When the reaction O-SiH2(NHtBu)* + H2O → O-SiH2(OH)* + tBuNH2 (co-reactant's ligand exchange; following O-H* + SiH2(NHtBu)2 → O-SiH2(NHtBu)* + tBuNH2; the grafted Si is bonded to one O of the surface) on a-SiO2 surface, OH coverage 4.1 nm⁻² (1.45 nm² cell) is calculated with r2SCAN+rVV10 (remark: one patch of a glass that a learned potential made), the Si-O internuclear distance across the new bond in the optimized product structure is 1.66 Å and the H-O internuclear distance across the new bond in the optimized product structure is 0.98 Å.

We ran r2SCAN+rVV10 on the etch step (*Si)2(*SiH)SiH + H2O2(g) → (*Si)(*SiH)SiH(OH) + *Si(OH) (H2O2 breaking the Si-Si back bond) on Si(100)-(2×1) surface with every surface dimer terminated by one H per atom (1.18 nm² cell) and found that its length of the new Si-O bond in the product (shorter of two) is 1.68 Å and its length of the new Si-O bond in the product (longer of two) is 1.71 Å.

When the reaction SiMe3(NMe2) → SiMe3* + NMe2* (dissociative adsorption) on bare rutile SnO2(110) (1.29 nm² cell) is calculated with r2SCAN+rVV10 (remark: charge probably enters the slab's conduction band, so it's sensitive to the k-mesh and method; sensitive to the slab's thickness; the path was followed in a higher electronic state), the Si-O internuclear distance across the new bond in the optimized product structure is 1.69 Å and the N-Sn internuclear distance across the new bond in the optimized product structure is 2.26 Å.

When the reaction O-H* + SiMe3(NMe2) → O-SiMe3* + HNMe2 (SiMe3(NMe2) = (dimethylamino)trimethylsilane) on aminated monoclinic HfO2(001) surface with 3.8 NH2 and 3.8 OH groups per nm² (all in bridging sites) (1.06 nm² cell) is calculated with r2SCAN+rVV10 (remark: the slab has a lower form), the length of the Si-O bond created by the reaction, measured in the product is 1.63 Å.

When the etch step (*N)2(*NH)SiF + MeOH(g) → (*N)2SiF(OCH3)···*NH2 (MeOH adding across the Si-N back bond (to *NH)) on β-Si3N4(0001) with surface densities of 6.0 NH2/nm² and 6.0 NH/nm² (1.50 nm² cell) is calculated with r2SCAN+rVV10, the equilibrium length of the newly formed Si-O bond in the optimized product structure is 1.74 Å and the equilibrium length of the newly formed N-H bond in the optimized product structure is 1.02 Å.

When the etch step (*Ge)2(*GeH)Si(OH) + H2O(g) → (*Ge)2Si(OH)2 + *GeH2 (H2O breaking the Si-Ge dimer bond) on Si0.5Ge0.5(100)-(2×1), with one H on each dimer atom (at the Si that starts bonded to O at 1.66, Ge at 2.39, Ge at 2.39 and Ge at 2.46 Å, whose 2.46 Å bond breaks, 1.22 nm² cell) is calculated with r2SCAN+rVV10 (remark: one random arrangement of the alloy), the Si–O distance of the newly created bond at the product geometry is 1.64 Å and the Ge–H distance of the newly created bond at the product geometry is 1.52 Å.

When the reaction O-H* + SiMe3(NHSiMe3) → O-SiMe3* + SiMe3(NH2) (first ligand exchange) on (0001)-oriented α-Al2O3 with a hydroxylated surface, 15.3 bridge-bonded OH per nm² (1.37 nm² cell) is calculated with r2SCAN+rVV10, the Si-O internuclear distance across the new bond in the optimized product structure is 1.67 Å.

We ran r2SCAN+rVV10 on the reaction O-H* + Si(nPr)(OMe)3 → O-Si(nPr)(OMe)2* + MeOH (Si(nPr)(OMe)3 = trimethoxy(propyl)silane) on amorphous WO3, OH coverage 4.1 nm⁻² (native WOx model) (1.46 nm² cell) (remark: one patch of a glass that a learned potential made) and found that its length of the Si-O bond created by the reaction, measured in the product is 1.66 Å.

We ran r2SCAN+rVV10 on the reaction O-H* + SiMe3(NMe2) → O-SiMe3* + HNMe2 (first ligand exchange) on hydroxylated In2O3 (bixbyite) (111), 3.4 bridging OH/nm^2 (1.78 nm² cell) and found that its Si-O internuclear distance across the new bond in the optimized product structure is 1.69 Å.

We ran r2SCAN+rVV10 on the reaction SiH2Cl2 → SiH2Cl* + Cl* (dissociative adsorption) on unpassivated a-InGaZnO4 surface (1.16 nm² cell) (remark: one patch of a glass that a learned potential made) and found that its post-reaction bond distance R(Si-O) of the newly formed bond is 1.60 Å and its post-reaction bond distance R(Cl-Ga) of the newly formed bond is 2.14 Å.